{"formula": "RuO2", "sg": "Pa-3", "case": "neutral Ru vacancy (V_Ru), 24-atom simulation cell", "xc": "DFT (PBEsol)", "avg. 1NN radial relaxation around the defect (+ outward, − inward) [Å]": 0.221, "maximum change in position of a host atom [Å]": 0.225}